r2SCAN gives a (010)-oriented MnP-type vanadium monosulfide surface (4.7 Å film) a γ_surf of 0.78 J m-2.

PET-OMAD-S (machine-learned potential) predicts that a (001)-oriented intermetallic Mg2YAu surface (Cmcm, no. 63) (12.0 Å film) has a γ_surf of 1.00 J m-2.

r2SCAN+SOC gives a (11-20) slab of barium palladium phosphide (BaPdP) (P-6m2, no. 187) (8.3 Å film) (remark: doubtful: it includes the strain energy of another functional's geometry) a γ_surf of 0.87 J m-2.

r2SCAN gives a (0001)-oriented intermetallic Nb2W3Mo4 surface (P-3m1, no. 164) (16.6 Å film) a γ_surf of 3.52 J m-2.